Computed values

## amorphous In-Ga-Zn oxide (In:Ga:Zn = 2:1:1), In atom (bonded to 4 O and 1 H; to 6 O without the defect; 1.86 Å from the defect) at an O vacancy holding one H (charge -1; as H on metal; the missing O was bonded to 3 In and 1 Zn; nearest metals Zn at 1.7 Å, In at 1.9 Å, In at 2.0 Å, In at 2.4 Å and Ga at 3.7 Å)
DFT (r2SCAN) results
remark: not checked against measurements; a learned potential made the glass; it may ionize in a larger cell; metals trap two of the electrons, and in HSE06 such forms are almost never as stable as charge +1; without the cell's charged background, about 0.2 eV higher per unit of positive charge; with the core hole its sign may differ
initial-state In 1s core-level binding energy shift relative to the In average in the defect-free film: 0.05 eV
initial-state In 1s core-level binding energy shift relative to the same atom in the defect-free structure: 0.09 eV

## amorphous In-Ga oxide (In:Ga = 3:1), In atom (bonded to 6 O; 3.24 Å from the defect) at interstitial H (charge -1; as H on metal; nearest metals In at 1.9 Å, In at 2.0 Å, Ga at 2.7 Å, In at 3.2 Å and In at 3.2 Å)
DFT (r2SCAN) results
remark: not checked against measurements; a learned potential made the glass; usually not the lowest form at this charge; includes a lasting rearrangement of the glass; without the cell's charged background, about 0.2 eV higher per unit of positive charge; with the core hole its sign may differ
initial-state In 1s core-level binding energy shift relative to the In average in the defect-free film: -0.19 eV
initial-state In 1s core-level binding energy shift relative to the same atom in the defect-free structure: 0.19 eV

## amorphous oxide with a metal composition of In:Ga:Zn = 4:1:1, In atom (with a share of the trapped electrons; neighbours O at 2.11, 2.18 and 2.20 Å; nearest metal In at 2.77 Å; 2.84 Å from the defect) at interstitial H (charge -1; as a hydroxyl; nearest metals Ga at 2.5 Å, Ga at 2.5 Å, In at 2.6 Å, In at 2.7 Å and In at 2.8 Å)
DFT (r2SCAN) results
remark: not checked against measurements; a learned potential made the glass; the structure isn't a minimum in HSE06; metals trap two of the electrons, and in HSE06 such forms are almost never as stable as charge +1; without the cell's charged background, about 0.2 eV higher per unit of positive charge; with the core hole its sign may differ
initial-state In 1s core-level binding energy shift relative to the In average in the defect-free film: 0.72 eV
initial-state In 1s core-level binding energy shift relative to the same atom in the defect-free structure: 0.06 eV

## a-InZnO (In:Zn = 5:1), In atom (bonded to 5 O; 3.41 Å from the defect) at interstitial H (charge -1; as a hydroxyl; nearest metals Zn at 2.4 Å, Zn at 2.4 Å, Zn at 2.5 Å, In at 2.5 Å and In at 3.1 Å)
DFT (r2SCAN) results
remark: not checked against measurements; a learned potential made the glass; metals trap two of the electrons, and in HSE06 such forms are almost never as stable as charge +1; includes a lasting rearrangement of the glass; without the cell's charged background, about 0.2 eV higher per unit of positive charge; with the core hole its sign may differ
initial-state In 1s core-level binding energy shift relative to the In average in the defect-free film: -0.38 eV
initial-state In 1s core-level binding energy shift relative to the same atom in the defect-free structure: -0.39 eV

## amorphous oxide with a metal composition of In:Ga:Zn = 2:1:3, In atom (bonded to 5 O; 2.29 Å from the defect) at an O vacancy (charge +2; the missing O was bonded to 3 In and 1 Zn; nearest metals In at 2.3 Å, In at 2.3 Å, In at 2.4 Å, Zn at 2.8 Å and Zn at 3.3 Å)
DFT (r2SCAN) results
remark: not checked against measurements; a learned potential made the glass; without the cell's charged background, about 0.2 eV higher per unit of positive charge; with the core hole its sign may differ
initial-state In 1s core-level binding energy shift relative to the In average in the defect-free film: 0.21 eV
initial-state In 1s core-level binding energy shift relative to the same atom in the defect-free structure: 0.05 eV

## amorphous oxide with a metal composition of In:Ga:Zn = 10:1:1, In atom (bonded to 6 O; 3.75 Å from the defect) at an O vacancy (charge +2; the missing O was bonded to 3 In and 1 Zn; nearest metals In at 2.0 Å, Zn at 2.2 Å, In at 2.2 Å, In at 2.9 Å and Zn at 3.1 Å)
DFT (r2SCAN) results
remark: not checked against measurements; a learned potential made the glass; includes a lasting rearrangement of the glass; without the cell's charged background, about 0.2 eV higher per unit of positive charge; with the core hole its sign may differ
initial-state In 1s core-level binding energy shift relative to the In average in the defect-free film: 0.07 eV
initial-state In 1s core-level binding energy shift relative to the same atom in the defect-free structure: 0.11 eV

## amorphous oxide with a metal composition of In:Ga:Zn = 1:3:2, In atom (neighbours O at 2.03, 2.15, 2.24, 2.35 and 2.53 Å; H at 1.88 Å; nearest metal Zn at 3.10 Å; 1.86 Å from the defect) at an O vacancy holding one H (charge +1; as H on metal; the missing O was bonded to 2 In and 1 Ga; nearest metals In at 1.9 Å, In at 2.1 Å, Ga at 2.8 Å, Zn at 3.3 Å and Ga at 3.4 Å)
DFT (r2SCAN) results
remark: not checked against measurements; a learned potential made the glass; without the cell's charged background, about 0.2 eV higher per unit of positive charge; with the core hole its sign may differ
initial-state In 1s core-level binding energy shift relative to the In average in the defect-free film: 0.54 eV
initial-state In 1s core-level binding energy shift relative to the same atom in the defect-free structure: 0.62 eV

## a-InZnO (In:Zn = 1:3), In atom (with a share of the trapped electrons; neighbours O at 2.14, 2.19 and 2.22 Å; nearest metal In at 2.86 Å; 1.79 Å from the defect) at an O vacancy (charge 0; the missing O was bonded to 3 In and 1 Zn; nearest metals In at 1.8 Å, In at 2.0 Å, Zn at 2.5 Å, In at 2.7 Å and In at 3.5 Å)
DFT (r2SCAN) results
remark: not checked against measurements; a learned potential made the glass; it may ionize in a larger cell; with the core hole its sign may differ
initial-state In 1s core-level binding energy shift relative to the In average in the defect-free film: 0.27 eV
initial-state In 1s core-level binding energy shift relative to the same atom in the defect-free structure: 0.29 eV

## amorphous oxide with a metal composition of In:Ga:Zn = 2:3:1, In atom (with a share of the trapped electrons; neighbours O at 2.15, 2.23, 2.23 and 2.38 Å; nearest metal Ga at 2.70 Å; 1.59 Å from the defect) at an O vacancy with one H 2.5 Å away (charge -1; as H on metal; the missing O was bonded to 2 In, 1 Ga and 1 Zn; the metals nearest to the vacant site are In at 1.6 Å, Ga at 1.7 Å, Zn at 2.3 Å, In at 2.6 Å and In at 3.5 Å)
DFT (r2SCAN) results
remark: not checked against measurements; a learned potential made the glass; metals trap two of the electrons, and in HSE06 such forms are almost never as stable as charge +1; without the cell's charged background, about 0.2 eV higher per unit of positive charge; with the core hole its sign may differ
initial-state In 1s core-level binding energy shift relative to the In average in the defect-free film: 0.41 eV
initial-state In 1s core-level binding energy shift relative to the same atom in the defect-free structure: 0.25 eV

## a-InGaO (In:Ga = 1:2), In atom (bonded to 6 O; to 5 O without the defect; 3.36 Å from the defect) at interstitial H (charge -1; as H on metal; nearest metals Ga at 1.5 Å, Ga at 2.8 Å, Ga at 3.0 Å, Ga at 3.3 Å and In at 3.4 Å)
DFT (r2SCAN) results
remark: not checked against measurements; a learned potential made the glass; usually not the lowest form at this charge; without the cell's charged background, about 0.2 eV higher per unit of positive charge; with the core hole its sign may differ
initial-state In 1s core-level binding energy shift relative to the In average in the defect-free film: 0.17 eV
initial-state In 1s core-level binding energy shift relative to the same atom in the defect-free structure: -0.23 eV

## a-InZnO (In:Zn = 2:1), In atom (bonded to 6 O; 3.67 Å from the defect) at interstitial H (charge +1; as a hydroxyl; nearest metals In at 2.6 Å, In at 2.7 Å, In at 2.8 Å, In at 2.9 Å and In at 3.0 Å)
DFT (r2SCAN) results
remark: not checked against measurements; a learned potential made the glass; without the cell's charged background, about 0.2 eV higher per unit of positive charge; with the core hole its sign may differ
initial-state In 1s core-level binding energy shift relative to the In average in the defect-free film: 0.20 eV
initial-state In 1s core-level binding energy shift relative to the same atom in the defect-free structure: 0.03 eV

## a-InZnO (In:Zn = 1:1), In atom (bonded to 4 O; 3.82 Å from the defect) at an O vacancy holding one H (charge +1; as H on metal; the missing O was bonded to 3 In and 1 Zn; nearest metals Zn at 1.8 Å, In at 2.2 Å, In at 2.3 Å, In at 2.8 Å and In at 2.9 Å)
DFT (r2SCAN) results
remark: not checked against measurements; a learned potential made the glass; without the cell's charged background, about 0.2 eV higher per unit of positive charge; with the core hole its sign may differ
initial-state In 1s core-level binding energy shift relative to the In average in the defect-free film: -0.08 eV
initial-state In 1s core-level binding energy shift relative to the same atom in the defect-free structure: -0.09 eV

## amorphous In2O3, In atom (bonded to 6 O; 3.50 Å from the defect) at an O vacancy (charge 0; the missing O was bonded to 4 In; nearest metals In at 2.0 Å, In at 2.1 Å, In at 2.3 Å, In at 2.8 Å and In at 3.4 Å)
DFT (r2SCAN) results
remark: not checked against measurements; a learned potential made the glass; the structure isn't a minimum in HSE06; it may ionize in a larger cell; with the core hole its sign may differ
initial-state In 1s core-level binding energy shift relative to the In average in the defect-free film: -0.37 eV
initial-state In 1s core-level binding energy shift relative to the same atom in the defect-free structure: 0.02 eV

## amorphous oxide with a metal composition of In:Ga:Zn = 1:4:1, In atom (bonded to 6 O; 2.92 Å from the defect) at an O vacancy with one H 2.6 Å away (charge -1; as H on metal; the missing O was bonded to 1 In and 2 Ga; the metals nearest to the vacant site are Ga at 1.4 Å, In at 1.9 Å, Ga at 2.1 Å, Zn at 3.1 Å and Ga at 3.4 Å)
DFT (r2SCAN) results
remark: not checked against measurements; a learned potential made the glass; metals trap two of the electrons, and in HSE06 such forms are almost never as stable as charge +1; without the cell's charged background, about 0.2 eV higher per unit of positive charge; with the core hole its sign may differ
initial-state In 1s core-level binding energy shift relative to the In average in the defect-free film: 0.04 eV
initial-state In 1s core-level binding energy shift relative to the same atom in the defect-free structure: 0.15 eV

## InGaZnO₄ (amorphous, quench rate = 270 K/ps), In atom (neighbours O at 2.03, 2.07, 2.15, 2.22 and 2.27 Å; nearest metal Ga at 3.01 Å; 2.2 Å from the defect) at an O vacancy (charge +2; the missing O was bonded to 1 In, 1 Ga and 1 Zn; nearest metals Zn at 1.9 Å, In at 2.2 Å, Zn at 2.5 Å, Ga at 3.1 Å and Zn at 3.4 Å)
DFT (r2SCAN) results
remark: not checked against measurements; a learned potential made the glass; includes a lasting rearrangement of the glass; without the cell's charged background, about 0.2 eV higher per unit of positive charge; with the core hole its sign may differ
initial-state In 1s core-level binding energy shift relative to the In average in the defect-free film: 0.12 eV
initial-state In 1s core-level binding energy shift relative to the same atom in the defect-free structure: 0.69 eV

## amorphous oxide with a metal composition of In:Ga:Zn = 3:1:1, In atom (neighbours O at 2.12, 2.17, 2.19, 2.21 and 2.40 Å; H at 1.91 Å; nearest metal In at 3.12 Å; 1.91 Å from the defect) at an O vacancy holding two H (charge 0; as two H on metals; the missing O was bonded to 3 In and 1 Zn; nearest metals In at 2.1 Å, In at 2.1 Å, Zn at 2.3 Å, In at 2.5 Å and Zn at 2.9 Å)
DFT (r2SCAN) results
remark: not checked against measurements; a learned potential made the glass; with the core hole its sign may differ
initial-state In 1s core-level binding energy shift relative to the In average in the defect-free film: 0.18 eV
initial-state In 1s core-level binding energy shift relative to the same atom in the defect-free structure: 0.28 eV

## amorphous In-Ga-Zn oxide (In:Ga:Zn = 2:1:2), In atom (bonded to 5 O; to 6 O without the defect; 3.82 Å from the defect) at an O vacancy holding two H (charge +2; as one H on metal and a hydroxyl; the missing O was bonded to 3 In and 1 Zn; nearest metals Zn at 1.9 Å, In at 2.1 Å, In at 2.2 Å, Ga at 3.7 Å and In at 3.8 Å)
DFT (r2SCAN) results
remark: not checked against measurements; a learned potential made the glass; without the cell's charged background, about 0.2 eV higher per unit of positive charge; with the core hole its sign may differ
initial-state In 1s core-level binding energy shift relative to the In average in the defect-free film: 0.10 eV
initial-state In 1s core-level binding energy shift relative to the same atom in the defect-free structure: -0.18 eV

## amorphous oxide with a metal composition of In:Ga:Zn = 5:1:6, In atom (bonded to 6 O; 3.94 Å from the defect) at an O vacancy holding one H (charge -1; as H on metal; the missing O was bonded to 4 Zn; nearest metals Zn at 1.8 Å, Zn at 1.9 Å, Zn at 2.1 Å, Zn at 2.1 Å and Ga at 3.5 Å)
DFT (r2SCAN) results
remark: not checked against measurements; a learned potential made the glass; it may ionize in a larger cell; metals trap two of the electrons, and in HSE06 such forms are almost never as stable as charge +1; without the cell's charged background, about 0.2 eV higher per unit of positive charge; with the core hole its sign may differ
initial-state In 1s core-level binding energy shift relative to the In average in the defect-free film: 0.17 eV
initial-state In 1s core-level binding energy shift relative to the same atom in the defect-free structure: -0.27 eV

## amorphous In-Ga oxide (In:Ga = 1:1), In atom (with a share of the trapped electrons; neighbours O at 2.10, 2.11 and 2.13 Å; nearest metal In at 2.76 Å; 1.49 Å from the defect) at an O vacancy with one H 3.4 Å away (charge -1; as H on metal; the missing O was bonded to 3 In and 1 Ga; the metals nearest to the vacant site are In at 1.5 Å, In at 2.0 Å, Ga at 2.2 Å, In at 3.3 Å and Ga at 3.6 Å)
DFT (r2SCAN) results
remark: not checked against measurements; a learned potential made the glass; metals trap two of the electrons, and in HSE06 such forms are almost never as stable as charge +1; without the cell's charged background, about 0.2 eV higher per unit of positive charge; with the core hole its sign may differ
initial-state In 1s core-level binding energy shift relative to the In average in the defect-free film: 0.26 eV
initial-state In 1s core-level binding energy shift relative to the same atom in the defect-free structure: 0.17 eV

## amorphous oxide with a metal composition of In:Ga:Zn = 3:2:1, In atom (bonded to 6 O; 3.30 Å from the defect) at an O vacancy holding two H (charge 0; as two H on metals; the missing O was bonded to 1 In, 1 Ga and 1 Zn; nearest metals Ga at 1.8 Å, Zn at 1.9 Å, In at 2.2 Å, Ga at 3.2 Å and Ga at 3.5 Å)
DFT (r2SCAN) results
remark: not checked against measurements; a learned potential made the glass; with the core hole its sign may differ
initial-state In 1s core-level binding energy shift relative to the In average in the defect-free film: 0.10 eV
initial-state In 1s core-level binding energy shift relative to the same atom in the defect-free structure: 0.07 eV

## amorphous In-Ga-Zn oxide (In:Ga:Zn = 1:1:4), In atom (bonded to 6 O; 2.91 Å from the defect) at interstitial H (charge +1; as a hydroxyl; nearest metals Zn at 2.4 Å, Zn at 2.4 Å, Zn at 2.4 Å, Zn at 2.6 Å and In at 2.7 Å)
DFT (r2SCAN) results
remark: not checked against measurements; a learned potential made the glass; includes a lasting rearrangement of the glass; without the cell's charged background, about 0.2 eV higher per unit of positive charge; with the core hole its sign may differ
initial-state In 1s core-level binding energy shift relative to the In average in the defect-free film: -0.13 eV
initial-state In 1s core-level binding energy shift relative to the same atom in the defect-free structure: 0.07 eV

## amorphous In-Ga-Zn oxide (In:Ga:Zn = 5:1:3), In atom (bonded to 6 O; 3.49 Å from the defect) at an O vacancy (charge 0; the missing O was bonded to 1 In, 1 Ga and 1 Zn; nearest metals Ga at 1.4 Å, Zn at 1.6 Å, In at 2.1 Å, Zn at 3.3 Å and Zn at 3.4 Å)
DFT (r2SCAN) results
remark: not checked against measurements; a learned potential made the glass; with the core hole its sign may differ
initial-state In 1s core-level binding energy shift relative to the In average in the defect-free film: -0.27 eV
initial-state In 1s core-level binding energy shift relative to the same atom in the defect-free structure: -0.02 eV

## amorphous In-Ga oxide (In:Ga = 2:1), In atom (bonded to 5 O; 2.64 Å from the defect) at interstitial H (charge +1; as a hydroxyl; nearest metals In at 2.6 Å, In at 2.8 Å, In at 2.8 Å, Ga at 3.3 Å and In at 3.6 Å)
DFT (r2SCAN) results
remark: not checked against measurements; a learned potential made the glass; without the cell's charged background, about 0.2 eV higher per unit of positive charge; with the core hole its sign may differ
initial-state In 1s core-level binding energy shift relative to the In average in the defect-free film: 0.22 eV
initial-state In 1s core-level binding energy shift relative to the same atom in the defect-free structure: 0.08 eV

## amorphous oxide with a metal composition of In:Ga:Zn = 1:2:1, In atom (with a share of the trapped electrons; neighbours O at 2.25, 2.26, 2.29 and 2.61 Å; nearest metal Ga at 2.73 Å; 2.8 Å from the defect) at interstitial H (charge -1; as a hydroxyl; nearest metals Ga at 2.5 Å, Ga at 2.5 Å, Ga at 2.8 Å, In at 2.8 Å and In at 3.0 Å)
DFT (r2SCAN) results
remark: not checked against measurements; a learned potential made the glass; it may ionize in a larger cell; metals trap two of the electrons, and in HSE06 such forms are almost never as stable as charge +1; includes a lasting rearrangement of the glass; without the cell's charged background, about 0.2 eV higher per unit of positive charge; with the core hole its sign may differ
initial-state In 1s core-level binding energy shift relative to the In average in the defect-free film: 0.25 eV
initial-state In 1s core-level binding energy shift relative to the same atom in the defect-free structure: -0.21 eV